Calculated properties

[r²SCAN] Na2ZrSiO5 (space group No. 14): average Bader volume per Na atom = 8.7 Å3, average Bader volume per Zr atom = 10.1 Å3, average Bader volume per Si atom = 2.8 Å3, average Bader volume per O atom = 16.5 Å3
[r²SCAN] NbAuGaAl (space group No. 47): unscreened free-carrier plasma energy ħω_p = 4.60 eV, minimum unscreened plasma energy over polarizations = 4.41 eV, energy of the lowest plasmon mode = 17.04 eV, absorptance averaged over the solar spectrum in the opaque limit = 51 %, fraction of daylight transmitted by a 10-nm-thick film = 25 %, hyperbolic spectral bandwidth Δ(ħω) = 0.00 eV
[r²SCAN] NiPdGaAl (space group No. 99): 4p-projected electron count per Ga site in the occupied bands = 2.3, band center ε_4p − EF of occupied Ga states = -4.55 eV, 3p-projected electron count per Al site in the occupied bands = 2.3, band center ε_3p − EF of occupied Al states = -4.55 eV
[r2SCAN+rVV10] FrGdHgSe3 (space group No. 63), 155Gd Mössbauer effect: gadolinium isomer shift δIS (rel. to source in SmPd3 matrix) = 0.55 mm/s, gadolinium nuclear quadrupole coupling e²Qq = 3.10 mm/s, EFG Vzz (Gd) = 7.05 ×10²¹ V/m², η of the EFG at Gd = 0.19